DFT-r2SCAN gives the Fe3Ni3B2 (001) surface (No. 4) a surface energy σ of 2.60 J m⁻².
r²SCAN+rVV10 with independent particles and HSE06's gap, at long wavelengths gives TlInO2 (No. 166) an independent-particle birefringence Δn in the long-wavelength limit of 0.038 and a long-wavelength refractive index (IPA) of 2.63.
DFT (r²SCAN) gives NiMn(BO3)2 (No. 148) (start: r²SCAN) an energy gap E_g of the r²SCAN calculation used as input to G₀W₀ of 1.77 eV.
r²SCANh gives CuGaSi2AsP3 (No. 1) an electronic dielectric constant of 10.67, a min ω_opt(Γ) of 109 cm^-1 and a highest zone-centre phonon wavenumber with the longitudinal-optical (LO) correction of 513 cm^-1.
DFT-r2SCAN gives Ag4Cd4Ga3AlTe6Se6 (No. 1) a G of 16 GPa and a Young's modulus (Y) of 44 GPa.
DFT-r2SCAN gives the CaTe (10-12) surface (No. 194) a surface energy σ of 0.61 J m⁻².
DFT-r2SCAN gives the (112) surface of SrAcGaTiO6 (P4/nmm) a surface energy σ of 1.39 J m⁻².
r²SCAN+rVV10 predicts that the ordered Cs2Te1.5S1.5 (010) surface (No. 1) has a surface energy σ of 0.27 J m⁻².
DFT-r2SCAN predicts that Ca4PtO6 (No. 167) has a volumetric mass density of 5.34 g/cm³ and a cohesive energy per atom of 5.40 eV per atom.
Boltzmann equation in PET-MAD, on a structure that the potential relaxed and DFT didn't gives Cs2InGaTe4 (No. 15) (temperature: 300) an average lattice thermal conductivity at room temperature from the Boltzmann transport equation with a machine-learned potential of 0.26 W m⁻¹ K⁻¹, a phonon thermal conductivity in the direction of highest conductivity at room temperature from Boltzmann transport calculations with an ML potential of 0.30 W m⁻¹ K⁻¹, a MLIP-BTE phonon thermal conductivity at room temperature, minimised over all directions of 0.19 W m⁻¹ K⁻¹, a κ_ph anisotropy ratio (max/min, 300 K, MLFF + BTE) of 1.64, a mean phonon thermal conductivity κ_ph at room temperature for isotopically pure material (Boltzmann transport, machine-learned force field) of 0.26 W m⁻¹ K⁻¹ and an average phonon broadening relative to mode frequency at room temperature from the BTE with a machine-learning force field of 5.29 %.
DFT-HSE06 gives MgS5 (P42) a magnetic moment of 0.00 Bohr magnetons per atom.
DFT-HSE06 predicts that Mg4CrS5 (C2/m) has a calculated E_g (direct) of 1.91 eV.